crystal & symmetry & functional & E$_{f}$ [eV per atom] \\
\hline
MgCdCu$_{2}$O$_{4}$ & Pm & PBEsol & -1.10 \\